First-principles data

When [NbO(H3SiO4)2(OH)(H2O)2] dissolved in water (distorted octahedral, singlet, ligand bound by 2 O, protonated at O ×6; ligand, in any protonation state: silicate) is calculated with ωB97M-V/SMD//B3LYP-D4 with no outer waters, the lowest Wiberg bond order from Nb to the ligand's O is 0.70, the highest Wiberg bond order from Nb to the ligand's O is 0.78, the Wiberg bond order from Nb to oxo is 1.83, the Wiberg bond order from Nb to hydroxide is 0.73, the lowest Wiberg bond order from Nb to water is 0.15 and the highest Wiberg bond order from Nb to water is 0.30.